Crystal & Symmetry & Functional & Migration barrier for Zn by vacancies in all three directions [eV] \\
\hline
tetragonal zinc cyanamide & I$\bar{4}$2d & r2SCAN (on a learned potential's structures, which DFT didn't relax again where its forces were small, with any size correction from that potential's own relaxations) & 0.66 \\